Simulation summary

r2SCAN meta-GGA gives NbAu2 (I4/mmm) a first-neighbor distance r(Nb–Au) of 2.87 angstrom.

r2SCAN meta-GGA gives Mo12AlGe3 (Pmmm) a minimum Mo–Mo interatomic distance of 2.46 angstrom, a first-neighbor distance r(Mo–Ge) of 2.75 angstrom and a first-neighbor distance r(Mo–Al) of 2.76 angstrom.

r2SCAN meta-GGA predicts that Ti2PtAl (Immm) has a first-neighbor distance r(Ti–Pt) of 2.74 angstrom and a first-neighbor distance r(Pt–Al) of 2.75 angstrom.

r2SCAN+rVV10 gives C24H28EuLiN8S4 (C2) a first-neighbor distance r(C–H) of 1.08 angstrom, a first-neighbor distance r(C–N) of 1.34 angstrom, a first-neighbor distance r(C–S) of 1.72 angstrom, a first-neighbor distance r(Li–N) of 2.26 angstrom and a first-neighbor distance r(Eu–N) of 2.62 angstrom.

r2SCAN meta-GGA gives TiTe (P-6m2) a first-neighbor distance r(Ti–Te) of 2.79 angstrom.

r2SCAN meta-GGA predicts that Y6Ni2Ru (Immm) has a minimum Ni–Ni interatomic distance of 2.21 angstrom, a first-neighbor distance r(Y–Ni) of 2.70 angstrom and a first-neighbor distance r(Y–Ru) of 2.80 angstrom.

r2SCAN meta-GGA gives Ba3Rh2H12 (P-3m1) a first-neighbor distance r(Rh–H) of 1.64 angstrom and a first-neighbor distance r(Ba–H) of 2.74 angstrom.

r2SCAN+U gives Li3VSiO4(CO3) (P21/m) a first-neighbor distance r(C–O) of 1.27 angstrom, a first-neighbor distance r(Si–O) of 1.62 angstrom, a first-neighbor distance r(Li–O) of 1.91 angstrom and a first-neighbor distance r(V–O) of 1.95 angstrom.

r2SCAN meta-GGA gives Co2ZnSn (Fm-3m) a first-neighbor distance r(Co–Sn) of 2.58 angstrom and a first-neighbor distance r(Co–Zn) of 2.58 angstrom.

r2SCAN+U gives CsRb2MoF6 (P21/c) a first-neighbor distance r(Mo–F) of 2.07 angstrom, a first-neighbor distance r(Rb–F) of 2.76 angstrom and a first-neighbor distance r(Cs–F) of 2.84 angstrom.

r2SCAN+rVV10 gives TlIn2Br4 (C2/m) a first-neighbor distance r(In–Br) of 2.70 angstrom and a first-neighbor distance r(Tl–Br) of 3.05 angstrom.

r2SCAN+U gives La2NiPdO6 (C2/m) a first-neighbor distance r(Pd–O) of 2.00 angstrom, a first-neighbor distance r(Ni–O) of 2.02 angstrom and a first-neighbor distance r(La–O) of 2.38 angstrom.

r2SCAN+U gives NaMnCm3Ti3O12 (P1) a first-neighbor distance r(Ti–O) of 1.84 angstrom, a first-neighbor distance r(Mn–O) of 2.08 angstrom, a first-neighbor distance r(Na–O) of 2.29 angstrom and a shortest Cm–O bond length of 2.31 angstrom.

r2SCAN+U+rVV10 gives Fe2InCl8 (Cm) a first-neighbor distance r(Fe–Cl) of 2.14 angstrom and a first-neighbor distance r(In–Cl) of 2.46 angstrom.

r2SCAN meta-GGA predicts that Nb13In2 (P-1) has a minimum Nb–Nb interatomic distance of 2.72 angstrom and a first-neighbor distance r(Nb–In) of 2.89 angstrom.

r2SCAN meta-GGA predicts that Hf5NbFe4 (P4/mmm) has a first-neighbor distance r(Hf–Fe) of 2.70 angstrom and a first-neighbor distance r(Hf–Nb) of 3.02 angstrom.

r2SCAN meta-GGA predicts that CrB-type YCo (Cmcm) has a minimum Co–Co interatomic distance of 2.24 angstrom and a first-neighbor distance r(Y–Co) of 2.90 angstrom.

r2SCAN meta-GGA predicts that Zr2Ir2Ga (C2/c) has a first-neighbor distance r(Ir–Ga) of 2.54 angstrom and a first-neighbor distance r(Zr–Ir) of 2.71 angstrom.

r2SCAN meta-GGA predicts that Y2Mn2Ni15 (R-3m) has a minimum Ni–Ni interatomic distance of 2.38 angstrom, a minimum Mn–Mn interatomic distance of 2.49 angstrom and a first-neighbor distance r(Y–Ni) of 2.93 angstrom.

r2SCAN+rVV10 predicts that NiSc3I3 (P21/m) has a first-neighbor distance r(Ni–Sc) of 2.51 angstrom and a first-neighbor distance r(Sc–I) of 2.96 angstrom.

r2SCAN meta-GGA gives Sc4RuPt2 (R-3m) a first-neighbor distance r(Sc–Pt) of 2.78 angstrom and a first-neighbor distance r(Sc–Ru) of 2.78 angstrom.

r2SCAN meta-GGA gives UNi2P2 (I4/mmm) a first-neighbor distance r(Ni–P) of 2.26 angstrom and a first-neighbor distance r(U–P) of 2.97 angstrom.

r2SCAN meta-GGA predicts that Sr2(HF2)(PF6)F2 (P-1) has a first-neighbor distance r(H–F) of 1.14 angstrom, a first-neighbor distance r(P–F) of 1.61 angstrom and a first-neighbor distance r(Sr–F) of 2.39 angstrom.

r2SCAN meta-GGA predicts that FeRhIr3B3 (Pmmm) has a first-neighbor distance r(Ir–B) of 2.11 angstrom, a first-neighbor distance r(Rh–B) of 2.19 angstrom, a first-neighbor distance r(Fe–Rh) of 2.71 angstrom and a first-neighbor distance r(Fe–Ir) of 2.77 angstrom.

r2SCAN+rVV10 predicts that TaNi2Sb2 (Pnma) has a minimum Ni–Ni interatomic distance of 2.45 angstrom, a first-neighbor distance r(Ni–Sb) of 2.59 angstrom and a first-neighbor distance r(Ta–Ni) of 2.59 angstrom.

r2SCAN+U predicts that NaCr(CO3)2 (R-3) has a first-neighbor distance r(C–O) of 1.28 angstrom, a first-neighbor distance r(Cr–O) of 1.99 angstrom and a first-neighbor distance r(Na–O) of 2.38 angstrom.

r2SCAN+rVV10 predicts that C8H20I4N4Zn (P-1) has a first-neighbor distance r(N–H) of 1.02 angstrom, a first-neighbor distance r(H–C) of 1.09 angstrom, a first-neighbor distance r(N–Zn) of 2.14 angstrom, a first-neighbor distance r(Zn–I) of 2.57 angstrom, a first-neighbor distance r(H–I) of 2.79 angstrom and a minimum I–I interatomic distance of 2.91 angstrom.

r2SCAN meta-GGA gives Li4Ca3Mn2N6 (C2/m) a first-neighbor distance r(Mn–N) of 1.77 angstrom, a first-neighbor distance r(Li–N) of 1.98 angstrom and a first-neighbor distance r(Ca–N) of 2.42 angstrom.

r2SCAN meta-GGA gives Ca2PdPt4Si3 (P-4m2) a first-neighbor distance r(Pt–Si) of 2.30 angstrom, a first-neighbor distance r(Pd–Pt) of 2.61 angstrom and a first-neighbor distance r(Ca–Pt) of 3.04 angstrom.

r2SCAN meta-GGA gives Sr4Ta2O9 (P-3c1) a first-neighbor distance r(Ta–O) of 1.92 angstrom and a first-neighbor distance r(Sr–O) of 2.39 angstrom.

r2SCAN meta-GGA gives CuAgIn2 (Imm2) a first-neighbor distance r(Cu–In) of 2.67 angstrom and a first-neighbor distance r(Cu–Ag) of 2.80 angstrom.

r2SCAN meta-GGA gives CaPt2Zn9 (I41/amd) a minimum Zn–Zn interatomic distance of 2.56 angstrom, a first-neighbor distance r(Pt–Zn) of 2.59 angstrom and a first-neighbor distance r(Ca–Zn) of 3.30 angstrom.